First-principles data

SnSi9 (space group I-4m2) (+0.5% uniaxial strain along [001]) was studied in PBE0, where its calculated smallest direct gap equals 1.522 eV.